## monoclinic hafnium dioxide [P2_1/c], Sc_Hf defect, charge +1, spin 1, about C1 symmetry, nucleus: Hf with 7 O at 2.04 to 2.24 Å, 2.16 Å from the atom with the most spin
PBEsol on HSE06 geometries results
remark: a lower, rearranged state exists; the isotropic part lacks core polarization
isotropic ¹⁷⁷Hf hyperfine coupling a: -6.88 MHz
axial ¹⁷⁷Hf hyperfine coupling b (A∥ = a + 2b): -0.20 MHz

## ordered Hf0.5Zr0.5O2 [Pc], Y_Hf-Sr_Hf complex, polar orthorhombic phase, Hf and Zr in alternate (001) planes, charge 0, spin 1/2, about C1 symmetry, nucleus: Hf with 7 O at 1.96 to 2.25 Å, 3.14 Å from the atom with the most spin
r2SCAN on HSE06 geometries results
remark: a lower, rearranged state exists; the isotropic part lacks core polarization
isotropic ¹⁷⁷Hf hyperfine coupling a: -5.74 MHz
axial ¹⁷⁷Hf hyperfine coupling b (A∥ = a + 2b): -0.16 MHz